Simulation summary

Task: estimate the r²SCAN+rVV10 result for a two-dimensional NbOBr2 monolayer with the NbOI2-type lattice (ε = +2% along the M–O chain direction, halogen-bridged axis held fixed, relaxed from a polar initial structure) (remark: this method missed its lab check).
Answer: polar metal displacement dM along the metal–oxygen chain 0.179 Å